When Fe3Si(111) (Fm-3m) deposited on MgAl2Se4(0001) (R-3m) is calculated with r2SCAN+rVV10, the shortest interatomic distance across the interface is 2.56 Å.
When a Ga2O3(100) (C2/m)/CdS(100) (F-43m) junction is calculated with r2SCAN+rVV10 with HSE06 band edges, the valence band step from the substrate to the film is -1.91 eV and the conduction band step from the substrate to the film is 0.148 eV.
When F-43m SiGe(110) on I-42d CuInSe2(110) is calculated with r2SCAN+rVV10 with HSE06 band edges, the valence band step from the substrate to the film is 0.409 eV and the conduction band step from the substrate to the film is 0.676 eV.
When YH2(110) (Fm-3m) deposited on Ni2Ge(001) (Pnma) is calculated with r2SCAN+rVV10, the work of separation is 3.36 J m⁻², the shortest interatomic distance across the interface is 1.58 Å and the Φ(film) − Φ(substrate) is -2.99 eV.
We ran r2SCAN+rVV10 with HSE06 band edges on a BaO2H2(10-1) (P21/c)/CaCd2Sb2(0001) (P-3m1) junction and found that its valence band step from the substrate to the film is -3.78 eV and its conduction band step from the substrate to the film is 2.12 eV.
We ran r2SCAN+rVV10 on HoTl(110) (Pm-3m) deposited on YGa2(0001) (P6/mmm) and found that its work of separation is 2.26 J m⁻², its shortest interatomic distance across the interface is 2.86 Å and its Φ(film) − Φ(substrate) is -0.468 eV.
We ran r2SCAN+rVV10 on BL MgCl2 (SG #164) and found that its work of separation is 0.170 J m⁻², its shear stiffness per unit area is 9.56 GPa/nm and its spacing between the closest atomic planes of the two layers is 3.11 Å.
We ran HSE06 + SOC on Al0.1875Ga0.8125As0.75P0.25/Al0.0625Ga0.9375As on GaAs(001) and found that its conduction band step from the first layer to the second layer is -0.215 eV, its valence band step from the second layer to the first layer is -0.143 eV, its calculated band gap E_g of the first layer is 1.73 eV and its calculated band gap E_g of the second layer is 1.37 eV.
We ran r2SCAN+rVV10 on F-43m NbRuSb(100) on P4mm BaTiO3(100) and found that its work of separation is 1.56 J m⁻², its shortest interatomic distance across the interface is 1.94 Å and its interfacial dipole is -0.0929 eV.
We ran r2SCAN on Ta3AlN4 in Pm-3m, no. 221 and found that its net spin moment is 0.0 μB per atom.
When Au(100) (Fm-3m) deposited on Y6WO12(11-20) (R-3), coincidence cell 2 is calculated with r2SCAN+rVV10 (remark: this method failed a lab check: work of separation), the work of separation is 0.959 J m⁻².
We ran r2SCAN on Al2SrSb2O7 in R32, no. 155 (partner: Ag(111), face: (0 0 1)) and found that its W_adh with Ag(111) (DFT, r²SCAN) is 0.25 J m⁻², its wetting ratio with the silver (111) surface calculated using the r²SCAN meta-GGA is 0.14 and its r2SCAN interface energy with Ag(111) is 1.40 J m⁻².
When I4/mmm MoSi2(001) on P213 RuSi(100) is calculated with r2SCAN+rVV10, the shortest interatomic distance across the interface is 2.26 Å and the interfacial dipole is -0.0193 eV.
We ran r2SCAN+rVV10 on LiRhO2(10-14) (R-3m) deposited on InGaAs2(100) (P-4m2) [zincblende (110)], coincidence cell 2 and found that its work of separation is 1.37 J m⁻², its shortest interatomic distance across the interface is 1.93 Å and its interfacial dipole is -0.357 eV.
When SrZrO3(010) (Pnma) deposited on KMgF3(100) (Pm-3m) is calculated with r2SCAN+rVV10, the work of separation is 2.06 J m⁻², the shortest interatomic distance across the interface is 1.98 Å and the interfacial dipole is -0.884 eV.
We ran r2SCAN+rVV10 with HSE06 band edges on I-42d MgGeP2(100) on Fd-3m Mg2GeO4(111) and found that its valence band step from the substrate to the film is 3.74 eV and its conduction band step from the substrate to the film is 0.573 eV.
We ran r2SCAN+rVV10 with HSE06 band edges on the TiN(100) (Fm-3m)/AlNbO4(001) (C2/m) contact (remark: this method failed a lab check: a barrier's change between two metals on one substrate) and found that its n-type SBH is 0.372 eV and its p-type SBH is 4.74 eV.
When Nb2Sr2O7 in Fd-3m, no. 227 is calculated with r2SCAN, the bulk modulus B is 158 GPa.
We ran r2SCAN+rVV10 with HSE06 band edges on the V3B2(100) (P4/mbm)/La4Ti3O12(01-12) (R-3) contact (remark: this method failed a lab check: a barrier's change between two metals on one substrate) and found that its n-type SBH is 0.532 eV and its p-type SBH is 3.96 eV.
We ran r2SCAN+rVV10 on Ba2NF(0001) (R-3m) deposited on WSe2(0001) (P63/mmc), coincidence cell 2 and found that its work of separation is 0.356 J m⁻², its shortest interatomic distance across the interface is 2.79 Å and its interfacial dipole is -0.828 eV.
When a β-Al0.25In0.25Ga1.5O3/β-Al0.5Ga1.5O3 heterostructure, strained to β-Al0.5Ga1.5O3 (001) is calculated with a dielectric-dependent hybrid + SOC (remark: this method failed a lab check: barrier for holes), the valence band step from the second layer to the first layer is 0.0386 eV.
We ran r2SCAN+rVV10 on arsenene/GaSe bilayer and found that its binding energy E_b is 11.5 meV Å⁻², its interlayer distance is 3.67 Å and its interfacial dipole is 0.0498 eV.
We ran r2SCAN on the Cr3Si–ZnS(001) interface and found that its interface energy per unit area is 1.86 J m⁻².
When the interface between HfPb and amorphous Al2O3 is calculated with r2SCAN with HSE06 band edges (remark: a learned potential made the glass; doubtful), the p-type SBH is 4.25 eV.
We ran r2SCAN+rVV10 with HSE06 band edges on a LiH(100) (Fm-3m)/Bi2In4S9(101) (P21/m) junction, coincidence cell 2 and found that its valence band step from the substrate to the film is 0.216 eV and its conduction band step from the substrate to the film is 1.87 eV.
We ran r2SCAN+rVV10 on the BaO-terminated cubic perovskite-type BaTiO3(001)/Sb(0001) interface and found that its interfacial distance is 3.72 Å.
When Ru(0001) on La2SiO5(100) (X1 oxyorthosilicate structure) is calculated with r2SCAN+rVV10, the interfacial distance is 2.13 Å.
When a Ge(100) (Fd-3m)/MgH2(100) (P42/mnm) junction is calculated with r2SCAN+rVV10 with HSE06 band edges, the valence band step from the substrate to the film is 3.35 eV and the conduction band step from the substrate to the film is -0.856 eV.
We ran HSE06 on Ga2Sr3O6 in I4/mmm, no. 139 and found that its N_v*K* (electrons, HSE06) is 1.1, its HSE06 conduction-band effective mass in the light-mass direction is 0.32 m_0, its largest principal electron effective mass (HSE06) is 0.92 m_0, its minimum vertical separation between the two lowest conduction bands near the CBM (HSE06) is 1.55 eV, its assured N_v*K* for electrons (HSE06) is 1.1 and its assured conduction-band density of states effective mass at the HSE06 level is 0.44 m_0.
We ran r2SCAN+rVV10 on CoAl(100) (Pm-3m) deposited on YNiSb(100) (F-43m) and found that its shortest interatomic distance across the interface is 2.29 Å and its interfacial dipole is 0.593 eV.
We ran r2SCAN+rVV10 with HSE06 band edges on the W(110) (Im-3m)/LiTa3O8(110) (C2/c) contact (remark: this method failed a lab check: a barrier's change between two metals on one substrate) and found that its n-type SBH is 0.595 eV and its p-type SBH is 4.31 eV.
We ran r2SCAN+rVV10 on MAB phase AlMn2B2 and found that its formation energy per atom is -0.4 eV/atom.